Calculated properties

gaseous CoCp(NH3), name: ammine(cyclopentadienyl)cobalt; G0W0@ωB97X-D3(BJ)//ωB97X-D3(BJ) (remark: not checked against measurements); binding energy of occupied level 19 (counted from the highest, with levels of like energy grouped) 29.4 eV
gaseous CoCl2(NMe3), name: dichloro(trimethylamine)cobalt; G0W0@ωB97X-D3(BJ)//ωB97X-D3(BJ) (remark: not checked against measurements); binding energy of occupied level 19 (counted from the highest, with levels of like energy grouped) 14.2 eV; binding energy of occupied level 20 (counted from the highest, with levels of like energy grouped) 14.5 eV; binding energy of occupied level 21 (counted from the highest, with levels of like energy grouped) 14.8 eV; binding energy of occupied level 22 (counted from the highest, with levels of like energy grouped) 15.3 eV; binding energy of occupied level 23 (counted from the highest, with levels of like energy grouped) 15.3 eV; binding energy of occupied level 24 (counted from the highest, with levels of like energy grouped) 17.2 eV
gaseous MoCp(CO)2(NO), name: dicarbonyl(cyclopentadienyl)(nitrosyl)molybdenum; G0W0@ωB97X-D3(BJ)//ωB97X-D3(BJ) (remark: not checked against measurements); binding energy of occupied level 19 (counted from the highest, with levels of like energy grouped) 27.5 eV; binding energy of occupied level 20 (counted from the highest, with levels of like energy grouped) 34.2 eV; binding energy of occupied level 21 (counted from the highest, with levels of like energy grouped) 35.1 eV
gaseous GaCl2(NMe3), name: dichloro(trimethylamine)gallium; G0W0@ωB97X-D3(BJ)//ωB97X-D3(BJ) (remark: not checked against measurements); binding energy of occupied level 19 (counted from the highest, with levels of like energy grouped) 23.9 eV; binding energy of occupied level 20 (counted from the highest, with levels of like energy grouped) 23.9 eV; binding energy of occupied level 21 (counted from the highest, with levels of like energy grouped) 24.0 eV; binding energy of occupied level 22 (counted from the highest, with levels of like energy grouped) 24.0 eV; binding energy of occupied level 23 (counted from the highest, with levels of like energy grouped) 24.2 eV; binding energy of occupied level 24 (counted from the highest, with levels of like energy grouped) 26.2 eV
gaseous Rh(C5Me5)(C2H4), name: (ethylene)(pentamethylcyclopentadienyl)rhodium; G0W0@ωB97X-D3(BJ)//ωB97X-D3(BJ) (remark: not checked against measurements); binding energy of occupied level 19 (counted from the highest, with levels of like energy grouped) 16.9 eV; binding energy of occupied level 20 (counted from the highest, with levels of like energy grouped) 18.4 eV; binding energy of occupied level 21 (counted from the highest, with levels of like energy grouped) 20.1 eV; binding energy of occupied level 22 (counted from the highest, with levels of like energy grouped) 22.9 eV; binding energy of occupied level 23 (counted from the highest, with levels of like energy grouped) 22.9 eV; binding energy of occupied level 24 (counted from the highest, with levels of like energy grouped) 24.3 eV
gaseous MnCp(CO)2(PF3), name: dicarbonyl(cyclopentadienyl)(trifluorophosphine)manganese; G0W0@ωB97X-D3(BJ)//ωB97X-D3(BJ) (remark: not checked against measurements); binding energy of occupied level 19 (counted from the highest, with levels of like energy grouped) 18.9 eV; binding energy of occupied level 20 (counted from the highest, with levels of like energy grouped) 18.9 eV; binding energy of occupied level 21 (counted from the highest, with levels of like energy grouped) 19.0 eV; binding energy of occupied level 22 (counted from the highest, with levels of like energy grouped) 22.3 eV; binding energy of occupied level 23 (counted from the highest, with levels of like energy grouped) 23.2 eV; binding energy of occupied level 24 (counted from the highest, with levels of like energy grouped) 27.7 eV
gaseous CFCl2, name: dichlorofluoromethyl radical; G0W0@ωB97X-D3(BJ)//ωB97X-D3(BJ) (remark: not checked against measurements); binding energy of occupied level 19 (counted from the highest, with levels of like energy grouped) 39.4 eV
gaseous MoCl4(OiPr), name: tetrachloro(isopropoxo)molybdenum; G0W0@ωB97X-D3(BJ)//ωB97X-D3(BJ) (remark: not checked against measurements); binding energy of occupied level 19 (counted from the highest, with levels of like energy grouped) 14.7 eV; binding energy of occupied level 20 (counted from the highest, with levels of like energy grouped) 15.0 eV; binding energy of occupied level 21 (counted from the highest, with levels of like energy grouped) 16.3 eV; binding energy of occupied level 22 (counted from the highest, with levels of like energy grouped) 16.8 eV; binding energy of occupied level 23 (counted from the highest, with levels of like energy grouped) 18.0 eV; binding energy of occupied level 24 (counted from the highest, with levels of like energy grouped) 20.7 eV
gaseous Si(nPr)Cl2, name: dichloro(propyl)silicon; G0W0@ωB97X-D3(BJ)//ωB97X-D3(BJ) (remark: not checked against measurements); binding energy of occupied level 19 (counted from the highest, with levels of like energy grouped) 22.5 eV; binding energy of occupied level 20 (counted from the highest, with levels of like energy grouped) 25.0 eV; binding energy of occupied level 21 (counted from the highest, with levels of like energy grouped) 25.2 eV; binding energy of occupied level 22 (counted from the highest, with levels of like energy grouped) 25.8 eV
gaseous Ir(hfac)(CO), name: carbonyl(hexafluoroacetylacetonato)iridium; G0W0@ωB97X-D3(BJ)//ωB97X-D3(BJ) (remark: not checked against measurements); binding energy of occupied level 19 (counted from the highest, with levels of like energy grouped) 17.3 eV; binding energy of occupied level 20 (counted from the highest, with levels of like energy grouped) 18.2 eV; binding energy of occupied level 21 (counted from the highest, with levels of like energy grouped) 18.9 eV; binding energy of occupied level 22 (counted from the highest, with levels of like energy grouped) 19.0 eV; binding energy of occupied level 23 (counted from the highest, with levels of like energy grouped) 19.7 eV; binding energy of occupied level 24 (counted from the highest, with levels of like energy grouped) 20.7 eV
gaseous Hf(NH2)2(NMe2), name: diamido(dimethylamido)hafnium; G0W0@ωB97X-D3(BJ)//ωB97X-D3(BJ) (remark: not checked against measurements); binding energy of occupied level 19 (counted from the highest, with levels of like energy grouped) 39.2 eV; binding energy of occupied level 20 (counted from the highest, with levels of like energy grouped) 39.6 eV
gaseous NiCl2(C2H4), name: dichloro(ethylene)nickel; G0W0@ωB97X-D3(BJ)//ωB97X-D3(BJ) (remark: not checked against measurements); binding energy of occupied level 19 (counted from the highest, with levels of like energy grouped) 14.3 eV; binding energy of occupied level 20 (counted from the highest, with levels of like energy grouped) 14.5 eV; binding energy of occupied level 21 (counted from the highest, with levels of like energy grouped) 14.6 eV; binding energy of occupied level 22 (counted from the highest, with levels of like energy grouped) 15.1 eV; binding energy of occupied level 23 (counted from the highest, with levels of like energy grouped) 15.7 eV; binding energy of occupied level 24 (counted from the highest, with levels of like energy grouped) 15.9 eV